Simulation summary

Rb2CdF4 (space group I4/mmm), +0.8% biaxial strain in the (001) plane
functional: r2SCAN
strain energy per atom: 0.647 meV per atom
average in-plane normal stress (+ tensile, − compressive): 0.658 GPa

Ag2CuAsTe4 (space group I-4), -1% biaxial strain in the (110) plane
functional: HISS
strain energy per atom: 1.413 meV per atom
average in-plane normal stress (+ tensile, − compressive): -0.763 GPa

galena (PbS) (space group Fm-3m), +1% uniaxial strain along [110]
functional: optB88-vdW
strain energy per atom: 0.538 meV per atom
uniaxial stress σ (positive in tension): 0.614 GPa

vacancy-ordered double perovskite Rb2SnCl6 (space group Fm-3m), +1% uniaxial strain along [001]
functional: r2SCAN
strain energy per atom: 0.136 meV per atom
uniaxial stress σ (positive in tension): 0.150 GPa

antiperovskite PbSr3O (space group Pm-3m, No. 221), under biaxial strain of +1% in the (110) plane
functional: HISS+SOC
strain energy per atom: 1.963 meV per atom
average in-plane normal stress (+ tensile, − compressive): 1.122 GPa

Si7C (space group Pmm2, No. 25), uniaxial strain ∥ [010]: +1.2%
functional: PET-MAD-S 1.6 (machine-learned potential)
strain energy per atom: 1.270 meV per atom
uniaxial stress σ (positive in tension): 2.065 GPa

Ag2InBS4 (space group I-4), +3% biaxial strain in the (001) plane
functional: WC
strain energy per atom: 7.066 meV per atom
average in-plane normal stress (+ tensile, − compressive): 1.916 GPa

ThK2Br6 (space group P-31m, No. 162), uniaxial strain ∥ [11-20]: +1%
functional: rVV10
strain energy per atom: 0.144 meV per atom
uniaxial stress σ (positive in tension): 0.121 GPa

GeSi9C2 (space group Pmm2, No. 25), uniaxial strain ∥ [100]: +0.8%
functional: GFN1-xTB (tight binding)
strain energy per atom: 0.560 meV per atom
uniaxial stress σ (positive in tension): 1.297 GPa

β-Si3N4 (space group P63/m), +0.5% biaxial strain in the (0001) plane
functional: r2SCAN
strain energy per atom: 0.952 meV per atom
average in-plane normal stress (+ tensile, − compressive): 2.920 GPa

GaIn4As4Sb (space group I-4m2, No. 119), under biaxial strain of +1.5% in the (001) plane
functional: r2SCAN
strain energy per atom: 3.060 meV per atom
average in-plane normal stress (+ tensile, − compressive): 1.129 GPa

ZnPdLa2As2O2 (space group P-4m2, No. 115), under biaxial strain of +0.8% in the (110) plane
functional: MACE-MPA-0 (machine-learned potential)
strain energy per atom: 0.987 meV per atom
average in-plane normal stress (+ tensile, − compressive): 1.062 GPa

Rb2TeO3 (space group P321), -1.5% biaxial strain in the (0001) plane
functional: PET-OMAD-S (machine-learned potential)
strain energy per atom: 1.827 meV per atom
average in-plane normal stress (+ tensile, − compressive): -0.859 GPa

CdO (space group Fm-3m, No. 225), under biaxial strain of +0.8% in the (001) plane
functional: LAK
strain energy per atom: 0.767 meV per atom
average in-plane normal stress (+ tensile, − compressive): 1.408 GPa

Li2O (space group Pnma, No. 62), +1% [010] uniaxial strain, lateral dimensions fixed
functional: r2SCAN
strain energy per atom: 0.394 meV per atom
uniaxial stress σ (positive in tension): 1.647 GPa

C (space group Fd-3m), +2.4% uniaxial strain along [111]
functional: AIREBO (force field)
strain energy per atom: 13.72 meV per atom
uniaxial stress σ (positive in tension): 31.33 GPa

AlInN2 (space group I-42d, No. 122), uniaxial strain ∥ [001]: -0.5%
functional: BEEF-vdW
strain energy per atom: 0.126 meV per atom
uniaxial stress σ (positive in tension): -0.593 GPa

RbIn4I5 (space group I4/m), +1.5% biaxial strain in the (001) plane
functional: r2SCAN+rVV10
strain energy per atom: 2.545 meV per atom
average in-plane normal stress (+ tensile, − compressive): 0.612 GPa

HRhS2 (space group Pmn21, No. 31), ε_biax = +2% in the (010) plane, all other strains zero
functional: PET-OMAD-S+D3(BJ) (machine-learned potential)
strain energy per atom: 7.900 meV per atom
average in-plane normal stress (+ tensile, − compressive): 4.113 GPa

Li4CuNBrCl (space group Imm2), +1% biaxial strain in the (010) plane
functional: PBEsol
strain energy per atom: 1.150 meV per atom
average in-plane normal stress (+ tensile, − compressive): 1.127 GPa

InCu4La (space group F-43m, No. 216), under biaxial strain of -2% in the (001) plane
functional: HSE06
strain energy per atom: 5.504 meV per atom
average in-plane normal stress (+ tensile, − compressive): -2.542 GPa

4H-ZnS, +2.4% [11-20] uniaxial strain, lateral dimensions fixed
functional: Stillinger-Weber (force field)
strain energy per atom: 3.574 meV per atom
uniaxial stress σ (positive in tension): 2.447 GPa

zinc-blende CdTe (space group F-43m), +1.6% uniaxial strain along [110], other dimensions held
functional: MS2
strain energy per atom: 1.625 meV per atom
uniaxial stress σ (positive in tension): 0.975 GPa

HgMgNa2F6 (space group R3, No. 146), uniaxial strain ∥ [1-100]: +0.5%
functional: PBEsol
strain energy per atom: 0.059 meV per atom
uniaxial stress σ (positive in tension): 0.283 GPa